## GaSb, doped with 10^19.18 cm⁻³ Be, grown at 400 °C with anion share 0.65
HSE (33% exact exchange) defect energies in mass action results
log10 of the hole concentration in cm⁻³: 19.18
compensating charge density (log10 of the value in cm⁻³): 12.08
μ − μ_sat: -0.101 eV